Calculations on B2AsP in P-4m2 (temperature: 300) with Boltzmann equation in PET-MAD, on a structure that the potential relaxed and DFT didn't yield a mean lattice thermal conductivity at 300 K by the Boltzmann equation in a learned potential of 363.79 W/(m K), a lattice thermal conductivity in its best direction at 300 K by the Boltzmann equation in a learned potential of 393.80 W/(m K), a lattice thermal conductivity in its worst direction at 300 K by the Boltzmann equation in a learned potential of 303.75 W/(m K), a ratio of the best direction's lattice thermal conductivity to the worst's at 300 K by the Boltzmann equation in a learned potential of 1.30, a mean lattice thermal conductivity with one isotope of each element at 300 K by the Boltzmann equation in a learned potential of 383.34 W/(m K) and a mean width of the phonons, as a share of their frequency, at 300 K by the Boltzmann equation in a learned potential of 0.12 %. Calculations on Ge3Te2Se in Cmc21 (temperature: 300) with Boltzmann equation in PET-MAD, on a structure that the potential relaxed and DFT didn't yield a mean lattice thermal conductivity at 300 K by the Boltzmann equation in a learned potential of 2.43 W/(m K), a lattice thermal conductivity in its best direction at 300 K by the Boltzmann equation in a learned potential of 4.60 W/(m K), a lattice thermal conductivity in its worst direction at 300 K by the Boltzmann equation in a learned potential of 0.58 W/(m K), a ratio of the best direction's lattice thermal conductivity to the worst's at 300 K by the Boltzmann equation in a learned potential of 7.91, a mean lattice thermal conductivity with one isotope of each element at 300 K by the Boltzmann equation in a learned potential of 2.49 W/(m K) and a mean width of the phonons, as a share of their frequency, at 300 K by the Boltzmann equation in a learned potential of 1.34 %. Calculations on Sr3Cu4O8 in P21/c (temperature: 300) with Boltzmann equation in PET-OMat, on a structure that the potential relaxed and DFT didn't (remark: without scattering by spins) yield a mean lattice thermal conductivity at 300 K by the Boltzmann equation in a learned potential of 2.57 W/(m K), a lattice thermal conductivity in its best direction at 300 K by the Boltzmann equation in a learned potential of 3.92 W/(m K), a lattice thermal conductivity in its worst direction at 300 K by the Boltzmann equation in a learned potential of 1.48 W/(m K), a ratio of the best direction's lattice thermal conductivity to the worst's at 300 K by the Boltzmann equation in a learned potential of 2.65, a mean lattice thermal conductivity with one isotope of each element at 300 K by the Boltzmann equation in a learned potential of 2.58 W/(m K) and a lattice thermal conductivity along a at 300 K by the Boltzmann equation in a learned potential of 2.79 W/(m K). With Boltzmann equation in PET-MAD, on a structure that the potential relaxed and DFT didn't, we obtain for Be4Se3S in P-43m (temperature: 300) a mean lattice thermal conductivity at 300 K by the Boltzmann equation in a learned potential of 65.96 W/(m K), a lattice thermal conductivity in its best direction at 300 K by the Boltzmann equation in a learned potential of 65.96 W/(m K), a lattice thermal conductivity in its worst direction at 300 K by the Boltzmann equation in a learned potential of 65.96 W/(m K), a ratio of the best direction's lattice thermal conductivity to the worst's at 300 K by the Boltzmann equation in a learned potential of 1.00, a mean lattice thermal conductivity with one isotope of each element at 300 K by the Boltzmann equation in a learned potential of 93.65 W/(m K) and a mean width of the phonons, as a share of their frequency, at 300 K by the Boltzmann equation in a learned potential of 0.21 %. Calculations on CuNbSe3 in Pnma (temperature: 300) with Boltzmann equation in PET-MAD, on a structure that the potential relaxed and DFT didn't yield a mean lattice thermal conductivity at 300 K by the Boltzmann equation in a learned potential of 2.39 W/(m K), a lattice thermal conductivity in its best direction at 300 K by the Boltzmann equation in a learned potential of 5.29 W/(m K), a lattice thermal conductivity in its worst direction at 300 K by the Boltzmann equation in a learned potential of 0.63 W/(m K), a ratio of the best direction's lattice thermal conductivity to the worst's at 300 K by the Boltzmann equation in a learned potential of 8.41, a mean lattice thermal conductivity with one isotope of each element at 300 K by the Boltzmann equation in a learned potential of 2.41 W/(m K) and a mean width of the phonons, as a share of their frequency, at 300 K by the Boltzmann equation in a learned potential of 2.00 %. With Boltzmann equation in PET-MAD, on a structure that the potential relaxed and DFT didn't, we obtain for BaPbAl4O8 in Pm (temperature: 300) a mean lattice thermal conductivity at 300 K by the Boltzmann equation in a learned potential of 1.56 W/(m K), a lattice thermal conductivity in its best direction at 300 K by the Boltzmann equation in a learned potential of 1.90 W/(m K), a lattice thermal conductivity in its worst direction at 300 K by the Boltzmann equation in a learned potential of 1.26 W/(m K), a ratio of the best direction's lattice thermal conductivity to the worst's at 300 K by the Boltzmann equation in a learned potential of 1.51, a mean lattice thermal conductivity with one isotope of each element at 300 K by the Boltzmann equation in a learned potential of 1.56 W/(m K) and a mean width of the phonons, as a share of their frequency, at 300 K by the Boltzmann equation in a learned potential of 4.29 %. With Boltzmann equation in PET-MAD, on a structure that the potential relaxed and DFT didn't, we obtain for ScSbO4 in Cmmm (temperature: 300) a mean lattice thermal conductivity at 300 K by the Boltzmann equation in a learned potential of 32.42 W/(m K), a lattice thermal conductivity in its best direction at 300 K by the Boltzmann equation in a learned potential of 49.19 W/(m K), a lattice thermal conductivity in its worst direction at 300 K by the Boltzmann equation in a learned potential of 18.43 W/(m K), a ratio of the best direction's lattice thermal conductivity to the worst's at 300 K by the Boltzmann equation in a learned potential of 2.67, a mean lattice thermal conductivity with one isotope of each element at 300 K by the Boltzmann equation in a learned potential of 32.61 W/(m K) and a mean width of the phonons, as a share of their frequency, at 300 K by the Boltzmann equation in a learned potential of 1.00 %. Calculations on AlMoO3 in R3m (temperature: 300, grain: 20) with Boltzmann equation in PET-OMat, on a structure that the potential relaxed and DFT didn't yield a mean lattice thermal conductivity at 300 K by the Boltzmann equation in a learned potential of 53.36 W/(m K), a lattice thermal conductivity in its best direction at 300 K by the Boltzmann equation in a learned potential of 61.36 W/(m K), a lattice thermal conductivity in its worst direction at 300 K by the Boltzmann equation in a learned potential of 37.36 W/(m K), a ratio of the best direction's lattice thermal conductivity to the worst's at 300 K by the Boltzmann equation in a learned potential of 1.64, a mean lattice thermal conductivity with one isotope of each element at 300 K by the Boltzmann equation in a learned potential of 57.03 W/(m K) and a mean width of the phonons, as a share of their frequency, at 300 K by the Boltzmann equation in a learned potential of 0.51 %. With Boltzmann equation in PET-OMat, on a structure that the potential relaxed and DFT didn't, we obtain for AgFeO2 in R-3m (temperature: 300) a mean lattice thermal conductivity at 300 K by the Boltzmann equation in a learned potential of 19.06 W/(m K), a lattice thermal conductivity in its best direction at 300 K by the Boltzmann equation in a learned potential of 25.07 W/(m K), a lattice thermal conductivity in its worst direction at 300 K by the Boltzmann equation in a learned potential of 16.06 W/(m K), a ratio of the best direction's lattice thermal conductivity to the worst's at 300 K by the Boltzmann equation in a learned potential of 1.56, a mean lattice thermal conductivity with one isotope of each element at 300 K by the Boltzmann equation in a learned potential of 19.26 W/(m K) and a mean width of the phonons, as a share of their frequency, at 300 K by the Boltzmann equation in a learned potential of 1.69 %. Calculations on ZnBeTe2 in P-4m2 (temperature: 300) with Boltzmann equation in PET-MAD, on a structure that the potential relaxed and DFT didn't yield a mean lattice thermal conductivity at 300 K by the Boltzmann equation in a learned potential of 17.49 W/(m K), a mean lattice thermal conductivity with one isotope of each element at 300 K by the Boltzmann equation in a learned potential of 19.33 W/(m K), a mean width of the phonons, as a share of their frequency, at 300 K by the Boltzmann equation in a learned potential of 0.72 %, a share of the lattice thermal conductivity that is tunnelling between modes at 300 K by the Boltzmann equation in a learned potential of 1.20 %, a share of the heat-carrying phonons' scattering that is by four-phonon collisions at 300 K by the Boltzmann equation in a learned potential of 11.0 % and a free path beyond which half of the heat is carried at 300 K by the Boltzmann equation in a learned potential of 231.5 nm. Calculations on FeSn2SbO8 in Immm (temperature: 300) with Boltzmann equation in PET-OMat, on a structure that the potential relaxed and DFT didn't yield a mean lattice thermal conductivity at 300 K by the Boltzmann equation in a learned potential of 23.38 W/(m K), a lattice thermal conductivity in its best direction at 300 K by the Boltzmann equation in a learned potential of 28.91 W/(m K), a lattice thermal conductivity in its worst direction at 300 K by the Boltzmann equation in a learned potential of 20.03 W/(m K), a ratio of the best direction's lattice thermal conductivity to the worst's at 300 K by the Boltzmann equation in a learned potential of 1.44, a mean lattice thermal conductivity with one isotope of each element at 300 K by the Boltzmann equation in a learned potential of 24.02 W/(m K) and a mean width of the phonons, as a share of their frequency, at 300 K by the Boltzmann equation in a learned potential of 1.00 %. With Boltzmann equation in PET-MAD, on a structure that the potential relaxed and DFT didn't, we obtain for Pd2SnO6 in P-31m (temperature: 300) a mean lattice thermal conductivity at 300 K by the Boltzmann equation in a learned potential of 22.29 W/(m K), a lattice thermal conductivity in its best direction at 300 K by the Boltzmann equation in a learned potential of 23.54 W/(m K), a lattice thermal conductivity in its worst direction at 300 K by the Boltzmann equation in a learned potential of 19.77 W/(m K), a ratio of the best direction's lattice thermal conductivity to the worst's at 300 K by the Boltzmann equation in a learned potential of 1.19, a mean lattice thermal conductivity with one isotope of each element at 300 K by the Boltzmann equation in a learned potential of 23.02 W/(m K) and a mean width of the phonons, as a share of their frequency, at 300 K by the Boltzmann equation in a learned potential of 0.77 %. Calculations on TiTaRu4GaGe in P4/mmm (temperature: 300) with Boltzmann equation in PET-MAD, on a structure that the potential relaxed and DFT didn't yield a mean lattice thermal conductivity at 300 K by the Boltzmann equation in a learned potential of 17.86 W/(m K), a lattice thermal conductivity in its best direction at 300 K by the Boltzmann equation in a learned potential of 18.55 W/(m K), a lattice thermal conductivity in its worst direction at 300 K by the Boltzmann equation in a learned potential of 16.48 W/(m K), a ratio of the best direction's lattice thermal conductivity to the worst's at 300 K by the Boltzmann equation in a learned potential of 1.13, a mean lattice thermal conductivity with one isotope of each element at 300 K by the Boltzmann equation in a learned potential of 21.44 W/(m K) and a mean width of the phonons, as a share of their frequency, at 300 K by the Boltzmann equation in a learned potential of 0.31 %. With Boltzmann equation in PET-MAD, on a structure that the potential relaxed and DFT didn't, we obtain for Lu2HfO5 in Imm2 (temperature: 300) a mean lattice thermal conductivity at 300 K by the Boltzmann equation in a learned potential of 4.61 W/(m K), a lattice thermal conductivity in its best direction at 300 K by the Boltzmann equation in a learned potential of 5.07 W/(m K), a lattice thermal conductivity in its worst direction at 300 K by the Boltzmann equation in a learned potential of 3.77 W/(m K), a ratio of the best direction's lattice thermal conductivity to the worst's at 300 K by the Boltzmann equation in a learned potential of 1.35, a mean lattice thermal conductivity with one isotope of each element at 300 K by the Boltzmann equation in a learned potential of 4.62 W/(m K) and a mean width of the phonons, as a share of their frequency, at 300 K by the Boltzmann equation in a learned potential of 3.00 %. Calculations on Ba3NiC6 in P63/m (temperature: 300) with Boltzmann equation in PET-MAD, on a structure that the potential relaxed and DFT didn't yield a mean lattice thermal conductivity at 300 K by the Boltzmann equation in a learned potential of 2.02 W/(m K), a lattice thermal conductivity in its best direction at 300 K by the Boltzmann equation in a learned potential of 3.01 W/(m K), a lattice thermal conductivity in its worst direction at 300 K by the Boltzmann equation in a learned potential of 1.53 W/(m K), a ratio of the best direction's lattice thermal conductivity to the worst's at 300 K by the Boltzmann equation in a learned potential of 1.96, a mean lattice thermal conductivity with one isotope of each element at 300 K by the Boltzmann equation in a learned potential of 2.03 W/(m K) and a mean width of the phonons, as a share of their frequency, at 300 K by the Boltzmann equation in a learned potential of 7.06 %. With Boltzmann equation in PET-MAD, on a structure that the potential relaxed and DFT didn't, we obtain for CaV2O5 in Pmmn (temperature: 300) a mean lattice thermal conductivity at 300 K by the Boltzmann equation in a learned potential of 5.13 W/(m K), a lattice thermal conductivity in its best direction at 300 K by the Boltzmann equation in a learned potential of 6.85 W/(m K), a lattice thermal conductivity in its worst direction at 300 K by the Boltzmann equation in a learned potential of 3.77 W/(m K), a ratio of the best direction's lattice thermal conductivity to the worst's at 300 K by the Boltzmann equation in a learned potential of 1.81, a mean lattice thermal conductivity with one isotope of each element at 300 K by the Boltzmann equation in a learned potential of 5.15 W/(m K) and a mean width of the phonons, as a share of their frequency, at 300 K by the Boltzmann equation in a learned potential of 2.05 %. With Boltzmann equation in PET-MAD, on a structure that the potential relaxed and DFT didn't, we obtain for ZnGa2SiSb4 in I-4 (temperature: 300) a mean lattice thermal conductivity at 300 K by the Boltzmann equation in a learned potential of 28.77 W/(m K), a lattice thermal conductivity in its best direction at 300 K by the Boltzmann equation in a learned potential of 29.83 W/(m K), a lattice thermal conductivity in its worst direction at 300 K by the Boltzmann equation in a learned potential of 26.66 W/(m K), a ratio of the best direction's lattice thermal conductivity to the worst's at 300 K by the Boltzmann equation in a learned potential of 1.12, a mean lattice thermal conductivity with one isotope of each element at 300 K by the Boltzmann equation in a learned potential of 29.35 W/(m K) and a mean width of the phonons, as a share of their frequency, at 300 K by the Boltzmann equation in a learned potential of 0.56 %. With Boltzmann equation in PET-MAD, on a structure that the potential relaxed and DFT didn't, we obtain for Mg4ZnS5 in I-4m2 (temperature: 300, grain: 20) a mean lattice thermal conductivity at 300 K by the Boltzmann equation in a learned potential of 18.43 W/(m K), a lattice thermal conductivity in its best direction at 300 K by the Boltzmann equation in a learned potential of 21.43 W/(m K), a lattice thermal conductivity in its worst direction at 300 K by the Boltzmann equation in a learned potential of 12.41 W/(m K), a ratio of the best direction's lattice thermal conductivity to the worst's at 300 K by the Boltzmann equation in a learned potential of 1.73, a mean lattice thermal conductivity with one isotope of each element at 300 K by the Boltzmann equation in a learned potential of 19.45 W/(m K) and a mean width of the phonons, as a share of their frequency, at 300 K by the Boltzmann equation in a learned potential of 0.69 %. With Boltzmann equation in PET-OMat, on a structure that the potential relaxed and DFT didn't, we obtain for Bi8Ni8O23 in Pmc21 (temperature: 300) a mean lattice thermal conductivity at 300 K by the Boltzmann equation in a learned potential of 2.28 W/(m K), a lattice thermal conductivity in its best direction at 300 K by the Boltzmann equation in a learned potential of 2.49 W/(m K), a lattice thermal conductivity in its worst direction at 300 K by the Boltzmann equation in a learned potential of 1.99 W/(m K), a ratio of the best direction's lattice thermal conductivity to the worst's at 300 K by the Boltzmann equation in a learned potential of 1.25, a mean lattice thermal conductivity with one isotope of each element at 300 K by the Boltzmann equation in a learned potential of 2.28 W/(m K) and a mean width of the phonons, as a share of their frequency, at 300 K by the Boltzmann equation in a learned potential of 2.13 %. With Boltzmann equation in PET-MAD, on a structure that the potential relaxed and DFT didn't, we obtain for MgGeN2 in I-42d (temperature: 300) a mean lattice thermal conductivity at 300 K by the Boltzmann equation in a learned potential of 62.34 W/(m K), a lattice thermal conductivity in its best direction at 300 K by the Boltzmann equation in a learned potential of 64.19 W/(m K), a lattice thermal conductivity in its worst direction at 300 K by the Boltzmann equation in a learned potential of 61.41 W/(m K), a ratio of the best direction's lattice thermal conductivity to the worst's at 300 K by the Boltzmann equation in a learned potential of 1.05, a mean lattice thermal conductivity with one isotope of each element at 300 K by the Boltzmann equation in a learned potential of 69.92 W/(m K) and a mean width of the phonons, as a share of their frequency, at 300 K by the Boltzmann equation in a learned potential of 0.36 %. Calculations on Mg2TeSe in P-4m2 (temperature: 300) with Boltzmann equation in PET-MAD, on a structure that the potential relaxed and DFT didn't yield a mean lattice thermal conductivity at 300 K by the Boltzmann equation in a learned potential of 14.50 W/(m K), a lattice thermal conductivity in its best direction at 300 K by the Boltzmann equation in a learned potential of 15.07 W/(m K), a lattice thermal conductivity in its worst direction at 300 K by the Boltzmann equation in a learned potential of 13.37 W/(m K), a ratio of the best direction's lattice thermal conductivity to the worst's at 300 K by the Boltzmann equation in a learned potential of 1.13, a mean lattice thermal conductivity with one isotope of each element at 300 K by the Boltzmann equation in a learned potential of 15.50 W/(m K) and a mean width of the phonons, as a share of their frequency, at 300 K by the Boltzmann equation in a learned potential of 0.61 %. With Boltzmann equation in PET-MAD, on a structure that the potential relaxed and DFT didn't, we obtain for MgAl2TiO6 in R3 (temperature: 300, grain: 20) a mean lattice thermal conductivity at 300 K by the Boltzmann equation in a learned potential of 12.67 W/(m K), a lattice thermal conductivity in its best direction at 300 K by the Boltzmann equation in a learned potential of 13.31 W/(m K), a lattice thermal conductivity in its worst direction at 300 K by the Boltzmann equation in a learned potential of 11.40 W/(m K), a ratio of the best direction's lattice thermal conductivity to the worst's at 300 K by the Boltzmann equation in a learned potential of 1.17, a mean lattice thermal conductivity with one isotope of each element at 300 K by the Boltzmann equation in a learned potential of 12.76 W/(m K) and a mean width of the phonons, as a share of their frequency, at 300 K by the Boltzmann equation in a learned potential of 1.37 %. Calculations on La3InPo6 in Cmc21 (temperature: 300) with Boltzmann equation in PET-MAD, on a structure that the potential relaxed and DFT didn't yield a mean lattice thermal conductivity at 300 K by the Boltzmann equation in a learned potential of 0.86 W/(m K), a lattice thermal conductivity in its best direction at 300 K by the Boltzmann equation in a learned potential of 0.95 W/(m K), a lattice thermal conductivity in its worst direction at 300 K by the Boltzmann equation in a learned potential of 0.78 W/(m K), a ratio of the best direction's lattice thermal conductivity to the worst's at 300 K by the Boltzmann equation in a learned potential of 1.23, a mean lattice thermal conductivity with one isotope of each element at 300 K by the Boltzmann equation in a learned potential of 0.86 W/(m K) and a mean width of the phonons, as a share of their frequency, at 300 K by the Boltzmann equation in a learned potential of 2.28 %. With Boltzmann equation in PET-MAD, on a structure that the potential relaxed and DFT didn't, we obtain for Mg2Al2Ge3Te3O20 in Cmm2 (temperature: 300, grain: 20) a mean lattice thermal conductivity at 300 K by the Boltzmann equation in a learned potential of 18.62 W/(m K), a lattice thermal conductivity in its best direction at 300 K by the Boltzmann equation in a learned potential of 18.66 W/(m K), a lattice thermal conductivity in its worst direction at 300 K by the Boltzmann equation in a learned potential of 18.55 W/(m K), a ratio of the best direction's lattice thermal conductivity to the worst's at 300 K by the Boltzmann equation in a learned potential of 1.01, a mean lattice thermal conductivity with one isotope of each element at 300 K by the Boltzmann equation in a learned potential of 19.10 W/(m K) and a mean width of the phonons, as a share of their frequency, at 300 K by the Boltzmann equation in a learned potential of 0.85 %. Calculations on UVO5 in Pbcm (temperature: 300) with Boltzmann equation in PET-OMat, on a structure that the potential relaxed and DFT didn't yield a mean lattice thermal conductivity at 300 K by the Boltzmann equation in a learned potential of 2.36 W/(m K), a lattice thermal conductivity in its best direction at 300 K by the Boltzmann equation in a learned potential of 2.73 W/(m K), a lattice thermal conductivity in its worst direction at 300 K by the Boltzmann equation in a learned potential of 1.91 W/(m K), a ratio of the best direction's lattice thermal conductivity to the worst's at 300 K by the Boltzmann equation in a learned potential of 1.43, a mean lattice thermal conductivity with one isotope of each element at 300 K by the Boltzmann equation in a learned potential of 2.37 W/(m K) and a mean width of the phonons, as a share of their frequency, at 300 K by the Boltzmann equation in a learned potential of 6.02 %. With Boltzmann equation in PET-OMat, on a structure that the potential relaxed and DFT didn't, we obtain for Ni(BrO3)2 in P21 (temperature: 300) (remark: without scattering by spins) a mean lattice thermal conductivity at 300 K by the Boltzmann equation in a learned potential of 1.28 W/(m K), a lattice thermal conductivity in its best direction at 300 K by the Boltzmann equation in a learned potential of 1.67 W/(m K), a lattice thermal conductivity in its worst direction at 300 K by the Boltzmann equation in a learned potential of 0.78 W/(m K), a ratio of the best direction's lattice thermal conductivity to the worst's at 300 K by the Boltzmann equation in a learned potential of 2.15, a mean lattice thermal conductivity with one isotope of each element at 300 K by the Boltzmann equation in a learned potential of 1.28 W/(m K) and a lattice thermal conductivity along a at 300 K by the Boltzmann equation in a learned potential of 1.66 W/(m K). Calculations on Ag2Ni2TeO6 in C2/m (temperature: 300) with Boltzmann equation in PET-OMat, on a structure that the potential relaxed and DFT didn't yield a mean lattice thermal conductivity at 300 K by the Boltzmann equation in a learned potential of 13.37 W/(m K), a lattice thermal conductivity in its best direction at 300 K by the Boltzmann equation in a learned potential of 15.50 W/(m K), a lattice thermal conductivity in its worst direction at 300 K by the Boltzmann equation in a learned potential of 11.37 W/(m K), a ratio of the best direction's lattice thermal conductivity to the worst's at 300 K by the Boltzmann equation in a learned potential of 1.36, a mean lattice thermal conductivity with one isotope of each element at 300 K by the Boltzmann equation in a learned potential of 13.61 W/(m K) and a mean width of the phonons, as a share of their frequency, at 300 K by the Boltzmann equation in a learned potential of 1.57 %. With Boltzmann equation in PET-MAD, on a structure that the potential relaxed and DFT didn't, we obtain for RbBaP in Pbcn (temperature: 300) a mean lattice thermal conductivity at 300 K by the Boltzmann equation in a learned potential of 0.58 W/(m K), a lattice thermal conductivity in its best direction at 300 K by the Boltzmann equation in a learned potential of 0.64 W/(m K), a lattice thermal conductivity in its worst direction at 300 K by the Boltzmann equation in a learned potential of 0.48 W/(m K), a ratio of the best direction's lattice thermal conductivity to the worst's at 300 K by the Boltzmann equation in a learned potential of 1.34, a mean lattice thermal conductivity with one isotope of each element at 300 K by the Boltzmann equation in a learned potential of 0.58 W/(m K) and a mean width of the phonons, as a share of their frequency, at 300 K by the Boltzmann equation in a learned potential of 4.72 %. With Boltzmann equation in PET-MAD, on a structure that the potential relaxed and DFT didn't, we obtain for VCoGe in F-43m (temperature: 300) a mean lattice thermal conductivity at 300 K by the Boltzmann equation in a learned potential of 29.02 W/(m K), a lattice thermal conductivity in its best direction at 300 K by the Boltzmann equation in a learned potential of 29.02 W/(m K), a lattice thermal conductivity in its worst direction at 300 K by the Boltzmann equation in a learned potential of 29.02 W/(m K), a ratio of the best direction's lattice thermal conductivity to the worst's at 300 K by the Boltzmann equation in a learned potential of 1.00, a mean lattice thermal conductivity with one isotope of each element at 300 K by the Boltzmann equation in a learned potential of 31.27 W/(m K) and a mean width of the phonons, as a share of their frequency, at 300 K by the Boltzmann equation in a learned potential of 0.35 %. Calculations on Ba2LaPN4 in C2/m (temperature: 300) with Boltzmann equation in PET-MAD, on a structure that the potential relaxed and DFT didn't yield a mean lattice thermal conductivity at 300 K by the Boltzmann equation in a learned potential of 2.55 W/(m K), a lattice thermal conductivity in its best direction at 300 K by the Boltzmann equation in a learned potential of 3.22 W/(m K), a lattice thermal conductivity in its worst direction at 300 K by the Boltzmann equation in a learned potential of 2.19 W/(m K), a ratio of the best direction's lattice thermal conductivity to the worst's at 300 K by the Boltzmann equation in a learned potential of 1.47, a mean lattice thermal conductivity with one isotope of each element at 300 K by the Boltzmann equation in a learned potential of 2.56 W/(m K) and a mean width of the phonons, as a share of their frequency, at 300 K by the Boltzmann equation in a learned potential of 1.71 %. Calculations on LiVO2 in R-3m (temperature: 300) with Boltzmann equation in PET-OMat, on a structure that the potential relaxed and DFT didn't yield a mean lattice thermal conductivity at 300 K by the Boltzmann equation in a learned potential of 5.61 W/(m K), a lattice thermal conductivity in its best direction at 300 K by the Boltzmann equation in a learned potential of 6.81 W/(m K), a lattice thermal conductivity in its worst direction at 300 K by the Boltzmann equation in a learned potential of 3.19 W/(m K), a ratio of the best direction's lattice thermal conductivity to the worst's at 300 K by the Boltzmann equation in a learned potential of 2.14, a mean lattice thermal conductivity with one isotope of each element at 300 K by the Boltzmann equation in a learned potential of 5.63 W/(m K) and a mean width of the phonons, as a share of their frequency, at 300 K by the Boltzmann equation in a learned potential of 6.21 %. Calculations on BaLa2Sc2O7 in P42/mnm (temperature: 300) with Boltzmann equation in PET-MAD, on a structure that the potential relaxed and DFT didn't yield a mean lattice thermal conductivity at 300 K by the Boltzmann equation in a learned potential of 3.10 W/(m K), a lattice thermal conductivity in its best direction at 300 K by the Boltzmann equation in a learned potential of 3.21 W/(m K), a lattice thermal conductivity in its worst direction at 300 K by the Boltzmann equation in a learned potential of 3.05 W/(m K), a ratio of the best direction's lattice thermal conductivity to the worst's at 300 K by the Boltzmann equation in a learned potential of 1.05, a mean lattice thermal conductivity with one isotope of each element at 300 K by the Boltzmann equation in a learned potential of 3.11 W/(m K) and a mean width of the phonons, as a share of their frequency, at 300 K by the Boltzmann equation in a learned potential of 3.27 %.